ωB97X-D3(BJ) predicts that the homogeneous gas-phase reaction of the Ti(N(CH3)2)4 precursor with SiH4 (silylated product Ti(N(CH3)2)3(SiH3), byproduct HN(CH3)2) has a molar reaction entropy Δ_rS at T = 298 K and p = 1 bar of 27.8 J/(mol K) and a change in zero-point energy on reaction of 12.6 kJ mol⁻¹.

DFT (r2SCAN) gives the point defect Pb_Zr in monoclinic zirconium dioxide [P2_1/c] (most stable configuration of each charge state) (remark: not checked against measurements) a lowest principal elastic dipole moment at charge 0 (positive sign: defect expands the lattice) of 3.3 eV, an intermediate principal elastic dipole component, charge 0 (sign convention: positive = expansive) of 5.8 eV and an elastic dipole tensor, max. principal value (q = 0, > 0 for expansion) of 6.6 eV.

HSE06 ΔSCF on r²SCAN geometries predicts that V_Si-F_i in silicon-I (charge +1, atom: Si with 1 F at 1.66 Å and 3 Si at 2.33 to 2.36 Å, 1.7 Å from the defect) (remark: such values missed their lab check; one k-point can split like atoms by about 0.3 eV; the frozen core may make Si's shifts 10 to 20% too large) has a Si 2p core-level shift relative to the perfect crystal of 1.29 eV.

ωB97M-V//r²SCAN+rVV10 predicts that the reaction O-H* + Ru(EtCp)2 → O-Ru(EtCp)* + EtCpH (Ru(EtCp)2 = bis(ethylcyclopentadienyl)ruthenium) at a full inhibitor layer of acetic acid (bound by AcOH + OH* → C2H3O2* + H2O; 3.9 per nm²), less one molecule per cell, on amorphous Ta2O5 with 4.7 OH per nm² (1.27 nm² cell) (remark: not checked against measurements; one patch of a glass that a learned potential made; other bonds change too; the slab has a lower form) has a ΔE_rxn (separated reactants → adsorbed products) of 0.20 eV and a ΔE_rxn (separated reactants → separated products) of 1.42 eV.